Calculated properties

crystal  system  functional  remark  Pd 3d5/2 BE (vs. EF, one-point calibration to experiment) [eV]  palladium 3d5/2 core-electron binding energy shift (ΔCEBE) from the same level in the substrate [eV]
adsorbate-free Pd (111) facet  surface Pd atom (bonded to H and 9 Pd, and to 2 B of the adsorbate; 0.1 Å above the adsorbate-free surface's top heavy atom) beside reacted B2H6 (split into B2H5 (on Pd) and H (on Pd)), coverage 0.95 per nm²  RPBE ΔSCF on r2SCAN+rVV10 geometries  its lab check passed, but had no case like this; other products may be lower  336.10  1.02